First-principles data

compound	symmetry	theory	result
stannous thiocyanate (Sn(SCN)2)	P-1, no. 2	r2SCAN+rVV10	electron density-of-states effective mass 1.87 m₀; smallest principal value of the conduction-band effective mass tensor 0.74 m₀; electron effective mass in the heaviest direction 5.62 m₀; vertical energy gap from the conduction band edge to the next band up 0.68 eV; density of states effective mass of holes mdh 2.61 m₀; effective hole mass mh* along the direction of smallest mass 0.44 m₀
O23Si12	P21, no. 4	r2SCAN	electron density-of-states effective mass 0.93 m₀; smallest principal value of the conduction-band effective mass tensor 0.34 m₀; vertical energy gap from the conduction band edge to the next band up 0.13 eV; density of states effective mass of holes mdh 1.15 m₀; effective hole mass mh* along the direction of smallest mass 0.38 m₀; splitting between the top two valence bands at the VBM 1.18 eV
As2CaMn2	P-3m1, no. 164	r2SCAN+rVV10	electron density-of-states effective mass 2.98 m₀; smallest principal value of the conduction-band effective mass tensor 0.98 m₀; electron effective mass in the heaviest direction 1.10 m₀; vertical energy gap from the conduction band edge to the next band up 1.05 eV; density of states effective mass of holes mdh 0.87 m₀; effective hole mass mh* along the direction of smallest mass 0.34 m₀
CsO10Pb2Ta3	Amm2, no. 38	r2SCAN	electron density-of-states effective mass 1.69 m₀; smallest principal value of the conduction-band effective mass tensor 0.41 m₀; vertical energy gap from the conduction band edge to the next band up 0.00 eV; density of states effective mass of holes mdh 1.93 m₀; effective hole mass mh* along the direction of smallest mass 0.56 m₀; splitting between the top two valence bands at the VBM 0.22 eV
As2Mn3	Ibam, no. 72	r2SCAN+rVV10	electron density-of-states effective mass 3.32 m₀; smallest principal value of the conduction-band effective mass tensor 1.24 m₀; electron effective mass in the heaviest direction 2.09 m₀; vertical energy gap from the conduction band edge to the next band up 0.11 eV; density of states effective mass of holes mdh 2.81 m₀; effective hole mass mh* along the direction of smallest mass 1.23 m₀
MgGeI4	P2/m	r2SCAN+rVV10	electron density-of-states effective mass 1.57 m₀; smallest principal value of the conduction-band effective mass tensor 0.27 m₀; electron effective mass in the heaviest direction 5.95 m₀; vertical energy gap from the conduction band edge to the next band up 0.52 eV; density of states effective mass of holes mdh 4.02 m₀; effective hole mass mh* along the direction of smallest mass 0.68 m₀
AlLiS4Sn	I-4, no. 82	r2SCAN	electron density-of-states effective mass 0.61 m₀; smallest principal value of the conduction-band effective mass tensor 0.58 m₀; electron effective mass in the heaviest direction 0.83 m₀; vertical energy gap from the conduction band edge to the next band up 0.91 eV; density of states effective mass of holes mdh 7.05 m₀; effective hole mass mh* along the direction of smallest mass 2.59 m₀
CaI4Sn	Pmma, no. 51	r2SCAN	electron density-of-states effective mass 1.37 m₀; smallest principal value of the conduction-band effective mass tensor 0.08 m₀; vertical energy gap from the conduction band edge to the next band up 1.43 eV; density of states effective mass of holes mdh 0.95 m₀; effective hole mass mh* along the direction of smallest mass 0.33 m₀; largest principal effective mass of holes 0.95 m₀
PtSSn	Pca21, no. 29	r2SCAN+rVV10	electron density-of-states effective mass 0.62 m₀; smallest principal value of the conduction-band effective mass tensor 0.20 m₀; electron effective mass in the heaviest direction 0.33 m₀; vertical energy gap from the conduction band edge to the next band up 0.64 eV; density of states effective mass of holes mdh 1.83 m₀; effective hole mass mh* along the direction of smallest mass 0.31 m₀
tetragonal lead(II,IV) oxide	-	r2SCAN	electron density-of-states effective mass 0.40 m₀; smallest principal value of the conduction-band effective mass tensor 0.40 m₀; electron effective mass in the heaviest direction 0.45 m₀; vertical energy gap from the conduction band edge to the next band up 1.10 eV; density of states effective mass of holes mdh 3.19 m₀; effective hole mass mh* along the direction of smallest mass 1.48 m₀
ordered Cd0.5Zn0.5V2O6	P-1, no. 2	r2SCAN	electron density-of-states effective mass 7.28 m₀; smallest principal value of the conduction-band effective mass tensor 1.57 m₀; electron effective mass in the heaviest direction 8.74 m₀; vertical energy gap from the conduction band edge to the next band up 0.30 eV; density of states effective mass of holes mdh 2.65 m₀; effective hole mass mh* along the direction of smallest mass 0.95 m₀
CI2Lu2	R-3m, no. 166	r2SCAN+rVV10	electron density-of-states effective mass 1.88 m₀; smallest principal value of the conduction-band effective mass tensor 0.33 m₀; electron effective mass in the heaviest direction 5.04 m₀; vertical energy gap from the conduction band edge to the next band up 3.47 eV; density of states effective mass of holes mdh 1.27 m₀; effective hole mass mh* along the direction of smallest mass 0.41 m₀
schafarzikite-type MgO4Sb2	-	r2SCAN	electron density-of-states effective mass 1.88 m₀; smallest principal value of the conduction-band effective mass tensor 0.42 m₀; electron effective mass in the heaviest direction 3.61 m₀; vertical energy gap from the conduction band edge to the next band up 0.42 eV; density of states effective mass of holes mdh 4.56 m₀; effective hole mass mh* along the direction of smallest mass 1.87 m₀
As2HgO6	P63/mcm, no. 193	r2SCAN	electron density-of-states effective mass 0.22 m₀; smallest principal value of the conduction-band effective mass tensor 0.22 m₀; electron effective mass in the heaviest direction 0.23 m₀; vertical energy gap from the conduction band edge to the next band up 2.77 eV; density of states effective mass of holes mdh 13.47 m₀; effective hole mass mh* along the direction of smallest mass 0.84 m₀
Li2NbS3	P-1	r2SCAN	electron density-of-states effective mass 1.68 m₀; smallest principal value of the conduction-band effective mass tensor 0.63 m₀; electron effective mass in the heaviest direction 9.22 m₀; vertical energy gap from the conduction band edge to the next band up 0.74 eV; density of states effective mass of holes mdh 4.52 m₀; effective hole mass mh* along the direction of smallest mass 1.39 m₀
SbAsOSe2	P21/c	r2SCAN+D4	electron density-of-states effective mass 1.71 m₀; smallest splitting between the lowest and next conduction bands near the conduction band minimum 0.00 eV; smallest principal value of the conduction-band effective mass tensor 0.17 m₀; electron effective mass in the heaviest direction 22.29 m₀; vertical energy gap from the conduction band edge to the next band up 0.04 eV; density of states effective mass of holes mdh 2.20 m₀
Au3CuS2	R-3m, no. 166	r2SCAN+rVV10	electron density-of-states effective mass 0.44 m₀; smallest principal value of the conduction-band effective mass tensor 0.20 m₀; electron effective mass in the heaviest direction 0.30 m₀; vertical energy gap from the conduction band edge to the next band up 0.00 eV; density of states effective mass of holes mdh 2.08 m₀; effective hole mass mh* along the direction of smallest mass 1.58 m₀
CaCd2As2	P-3m1	r2SCAN+rVV10	electron density-of-states effective mass 0.10 m₀; smallest principal value of the conduction-band effective mass tensor 0.08 m₀; electron effective mass in the heaviest direction 0.20 m₀; vertical energy gap from the conduction band edge to the next band up 0.38 eV; density of states effective mass of holes mdh 0.71 m₀; effective hole mass mh* along the direction of smallest mass 0.32 m₀
AuBiBr6Cs2	Fm-3m, no. 225	r2SCAN+rVV10	electron density-of-states effective mass 0.59 m₀; smallest principal value of the conduction-band effective mass tensor 0.23 m₀; electron effective mass in the heaviest direction 0.23 m₀; vertical energy gap from the conduction band edge to the next band up 3.14 eV; density of states effective mass of holes mdh 0.84 m₀; effective hole mass mh* along the direction of smallest mass 0.30 m₀
AsGa2S2	P-3m1, no. 164	r2SCAN+rVV10	electron density-of-states effective mass 1.96 m₀; smallest principal value of the conduction-band effective mass tensor 0.39 m₀; electron effective mass in the heaviest direction 0.65 m₀; vertical energy gap from the conduction band edge to the next band up 0.39 eV; density of states effective mass of holes mdh 1.52 m₀; effective hole mass mh* along the direction of smallest mass 0.28 m₀
CaLa2O3Te	C2/m, no. 12	r2SCAN	electron density-of-states effective mass 3.08 m₀; smallest principal value of the conduction-band effective mass tensor 1.15 m₀; electron effective mass in the heaviest direction 4.15 m₀; vertical energy gap from the conduction band edge to the next band up 0.60 eV; density of states effective mass of holes mdh 2.06 m₀; effective hole mass mh* along the direction of smallest mass 0.20 m₀
GePtTe	Pca21, no. 29	r2SCAN+rVV10	electron density-of-states effective mass 0.79 m₀; smallest principal value of the conduction-band effective mass tensor 0.38 m₀; electron effective mass in the heaviest direction 0.80 m₀; vertical energy gap from the conduction band edge to the next band up 0.44 eV; density of states effective mass of holes mdh 0.70 m₀; effective hole mass mh* along the direction of smallest mass 0.18 m₀
NaMnAs	P4/nmm	r2SCAN+rVV10	electron density-of-states effective mass 2.70 m₀; smallest principal value of the conduction-band effective mass tensor 1.28 m₀; electron effective mass in the heaviest direction 1.60 m₀; vertical energy gap from the conduction band edge to the next band up 0.00 eV; density of states effective mass of holes mdh 2.52 m₀; effective hole mass mh* along the direction of smallest mass 0.45 m₀
CrSeBr	Pmmn	r2SCAN+rVV10	electron density-of-states effective mass 2.12 m₀; smallest principal value of the conduction-band effective mass tensor 0.22 m₀; electron effective mass in the heaviest direction 11.58 m₀; vertical energy gap from the conduction band edge to the next band up 0.21 eV; density of states effective mass of holes mdh 0.73 m₀; effective hole mass mh* along the direction of smallest mass 0.08 m₀
Be2N2Sr	I4/mcm, no. 140	r2SCAN	electron density-of-states effective mass 0.48 m₀; smallest principal value of the conduction-band effective mass tensor 0.24 m₀; electron effective mass in the heaviest direction 0.69 m₀; vertical energy gap from the conduction band edge to the next band up 1.33 eV; density of states effective mass of holes mdh 6.56 m₀; effective hole mass mh* along the direction of smallest mass 1.70 m₀
ordered Hg0.5Cd0.5CO3	P2, no. 3	r2SCAN	electron density-of-states effective mass 0.61 m₀; smallest principal value of the conduction-band effective mass tensor 0.44 m₀; electron effective mass in the heaviest direction 1.23 m₀; vertical energy gap from the conduction band edge to the next band up 3.00 eV; density of states effective mass of holes mdh 3.26 m₀; effective hole mass mh* along the direction of smallest mass 1.54 m₀
Au3K2RbSb2	R-3m, no. 166	r2SCAN+rVV10	electron density-of-states effective mass 0.31 m₀; smallest principal value of the conduction-band effective mass tensor 0.16 m₀; electron effective mass in the heaviest direction 1.43 m₀; vertical energy gap from the conduction band edge to the next band up 0.86 eV; density of states effective mass of holes mdh 2.41 m₀; effective hole mass mh* along the direction of smallest mass 0.26 m₀
Br6HgPb2	P-1, no. 2	r2SCAN	electron density-of-states effective mass 1.00 m₀; smallest principal value of the conduction-band effective mass tensor 0.70 m₀; electron effective mass in the heaviest direction 2.42 m₀; vertical energy gap from the conduction band edge to the next band up 1.13 eV; density of states effective mass of holes mdh 2.46 m₀; effective hole mass mh* along the direction of smallest mass 0.89 m₀
Ca5P8	C2/m, no. 12	r2SCAN	electron density-of-states effective mass 1.25 m₀; smallest principal value of the conduction-band effective mass tensor 0.37 m₀; electron effective mass in the heaviest direction 2.89 m₀; vertical energy gap from the conduction band edge to the next band up 0.66 eV; density of states effective mass of holes mdh 1.44 m₀; effective hole mass mh* along the direction of smallest mass 0.48 m₀
Mg5Sb2Te2	R-3m	r2SCAN	electron density-of-states effective mass 0.87 m₀; lowest eigenvalue of the electron effective-mass tensor at the r2SCAN level 0.25 m₀; r2SCAN electron effective mass along the heaviest direction 0.44 m₀; vertical energy gap from the conduction band edge to the next band up 0.78 eV; density of states effective mass of holes mdh 1.23 m₀; effective hole mass mh* along the direction of smallest mass 0.57 m₀
double perovskite Ba2O6SbSc	-	r2SCAN	electron density-of-states effective mass 1.22 m₀; smallest principal value of the conduction-band effective mass tensor 0.60 m₀; electron effective mass in the heaviest direction 0.60 m₀; vertical energy gap from the conduction band edge to the next band up 1.13 eV; density of states effective mass of holes mdh 6.75 m₀; effective hole mass mh* along the direction of smallest mass 2.01 m₀
Cl4O2WZn	Cm, no. 8	r2SCAN+D4	electron density-of-states effective mass 7.32 m₀; smallest splitting between the lowest and next conduction bands near the conduction band minimum 0.03 eV; smallest principal value of the conduction-band effective mass tensor 0.91 m₀; vertical energy gap from the conduction band edge to the next band up 0.14 eV; density of states effective mass of holes mdh 3.79 m₀; minimum energy spacing between the highest and second-highest valence bands near the band edge 0.02 eV